Calculated properties

* cubic thulium monosulfide [Fm-3m, No. 225]: PBEsol+SOC (remark: doubtful: the average over energy may be far from the value at the Fermi level itself, and can even change the other way) electronic DOS in a window of about ±0.2 eV centered on the Fermi energy 4.460 states/eV per atom
* tetragonal Pt5Al [P4/mmm, No. 123], (101) slab, 10.8 Å slab: MGGAC electronic DOS in a window of about ±0.2 eV centered on the Fermi energy 0.790 states/eV per atom
* orthorhombic Ba2SrAg [Pnma, No. 62], (010) slab, 16.6 Å slab: MS-PBEl electronic DOS in a window of about ±0.2 eV centered on the Fermi energy 1.387 states/eV per atom
* FeCo4, (0001) film, about 8 Å thick ({111} on the underlying cubic axes), with Mn for the outermost Co: vdW-DF2 electronic DOS in a window of about ±0.2 eV centered on the Fermi energy 0.935 states/eV per atom, DOS spin polarization near E_F -57.59 %, maximum spin magnetic moment on a single atom 3.788 μB
* tetragonal In8Al [I4/mmm, No. 139], (100) slab, 20.3 Å slab: r2SCAN+D4+SOC electronic DOS in a window of about ±0.2 eV centered on the Fermi energy 0.442 states/eV per atom
* ZrTiMn4, (10-10) film, ~12 Å thick, outermost Mn replaced by Cr: GGA-PBEsol electronic DOS in a window of about ±0.2 eV centered on the Fermi energy 1.276 states/eV per atom, DOS spin polarization near E_F 5.69 %, maximum spin magnetic moment on a single atom 0.459 μB
* MgScGa [P63/mmc], (10-10) surface, 12.3 Å film: GGA-PBEsol (remark: doubtful) electronic DOS in a window of about ±0.2 eV centered on the Fermi energy 0.826 states/eV per atom
* Zr2N2Te [P63/mmc]: r2SCAN+SOC electronic DOS in a window of about ±0.2 eV centered on the Fermi energy 0.088 states/eV per atom
* Mg3Sc3CuGe2 [P-62m], (10-10) surface, 18.1 Å film: vdW-DF-C09 electronic DOS in a window of about ±0.2 eV centered on the Fermi energy 0.453 states/eV per atom
* Be2Ru [P63/mmc], (10-10) surface, 7.5 Å film: GGA-PBEsol electronic DOS in a window of about ±0.2 eV centered on the Fermi energy 0.723 states/eV per atom
* tetragonal LaAu2Ag2 [I4/mmm, No. 139], (100) slab, 8.0 Å slab: EV93 (remark: doubtful) electronic DOS in a window of about ±0.2 eV centered on the Fermi energy 0.486 states/eV per atom
* orthorhombic Ti3Ga [Pmmn, No. 59], (100) slab, 6.9 Å slab: HISS electronic DOS in a window of about ±0.2 eV centered on the Fermi energy 0.809 states/eV per atom
* VPt8, (110) film, about 12 Å thick, with Au for the outermost Pt: v2-sregTM electronic DOS in a window of about ±0.2 eV centered on the Fermi energy 0.784 states/eV per atom
* orthorhombic Sc3Se2S [Immm, No. 71]: GGA-PBEsol electronic DOS in a window of about ±0.2 eV centered on the Fermi energy 0.521 states/eV per atom, arithmetic mean of the Voigt and Reuss shear moduli 48.83 GPa, Young's modulus E in the Hill approximation 125.0 GPa, ν_VRH 0.279, longitudinal sound velocity v_l (polycrystalline) 5.776 km/s, transverse sound velocity v_t of the polycrystalline aggregate 3.196 km/s
* rhombohedral Co4NiCu2 [R3m, No. 160]: WC electronic DOS in a window of about ±0.2 eV centered on the Fermi energy 0.921 states/eV per atom, DOS spin polarization near E_F -64.15 %, maximum spin magnetic moment on a single atom 1.640 μB
* tetragonal WMo2O6 [P4_2/mnm, No. 136], (100) slab, 4.9 Å slab: HSE06 electronic DOS in a window of about ±0.2 eV centered on the Fermi energy 0.399 states/eV per atom
* rhombohedral Ba6IrPt [R-3, No. 148], (11-20) slab, 7.6 Å slab: TASK electronic DOS in a window of about ±0.2 eV centered on the Fermi energy 0.854 states/eV per atom
* orthorhombic IrAg2Zn8 [Immm, No. 71], (001) slab, 11.4 Å slab: r²SCAN (remark: doubtful) electronic DOS in a window of about ±0.2 eV centered on the Fermi energy 0.317 states/eV per atom
* cubic MgScCuZn [F-43m, No. 216]: r²SCAN electronic DOS in a window of about ±0.2 eV centered on the Fermi energy 0.498 states/eV per atom, average band velocity magnitude at E_F 5.632 10⁵ m/s
* trigonal Mg6Pt2Ag [P-3m1, No. 164], (10-10) slab, 15.9 Å slab: WC electronic DOS in a window of about ±0.2 eV centered on the Fermi energy 0.334 states/eV per atom
* Co3Pt4Ni [I4/mmm], (100) surface, 9.4 Å film: AM05 electronic DOS in a window of about ±0.2 eV centered on the Fermi energy 1.441 states/eV per atom, DOS spin polarization near E_F -67.79 %, maximum spin magnetic moment on a single atom 2.071 μB
* tetragonal Au2Al [I4_1/amd, No. 141], (001) slab, 5.7 Å slab: r²SCAN electronic DOS in a window of about ±0.2 eV centered on the Fermi energy 0.400 states/eV per atom
* AuSn [Pnma], (100) surface, 17.3 Å film: r²SCAN electronic DOS in a window of about ±0.2 eV centered on the Fermi energy 0.444 states/eV per atom
* Pt2SnBi, (001) film, ~15 Å slab cut parallel to {10-10} of the hexagonal parent structure, with Sb occupying the outermost Bi sites: optB88-vdW (remark: doubtful) electronic DOS in a window of about ±0.2 eV centered on the Fermi energy 0.471 states/eV per atom
* SrAs [P-6m2]: LDA (remark: doubtful) electronic DOS in a window of about ±0.2 eV centered on the Fermi energy 0.071 states/eV per atom
* Mn3Sn, (10-10) film, about 9 Å thick, with Ge for the outermost Sn: GGA-PBEsol (remark: doubtful) electronic DOS in a window of about ±0.2 eV centered on the Fermi energy 0.949 states/eV per atom, DOS spin polarization near E_F 0.55 %, maximum spin magnetic moment on a single atom 2.720 μB
* ScAsTe [P4/nmm], (100) surface, 7.8 Å film: LDA electronic DOS in a window of about ±0.2 eV centered on the Fermi energy 0.147 states/eV per atom
* Fe3Ir, (100) film, ~8 Å slab cut parallel to {0001} of the hexagonal parent structure, with Mn occupying the outermost Fe sites: r²SCAN electronic DOS in a window of about ±0.2 eV centered on the Fermi energy 1.228 states/eV per atom, DOS spin polarization near E_F 3.91 %, maximum spin magnetic moment on a single atom 3.382 μB
* TiNiCuAl, (110) film, ~8 Å thick, outermost Al replaced by Pt: GGA-PBEsol electronic DOS in a window of about ±0.2 eV centered on the Fermi energy 0.866 states/eV per atom
* LuZn2 [Imma], (110) surface, 9.1 Å film: r²SCAN electronic DOS in a window of about ±0.2 eV centered on the Fermi energy 0.589 states/eV per atom
* tetragonal Hf3Se2 [I4/mmm, No. 139], sheet, 3 ML: HSE03 electronic DOS in a window of about ±0.2 eV centered on the Fermi energy 0.260 states/eV per atom
* orthorhombic Y3RhPd2In2Sn [Amm2, No. 38], (010) slab, 6.6 Å slab: HSE12s electronic DOS in a window of about ±0.2 eV centered on the Fermi energy 0.530 states/eV per atom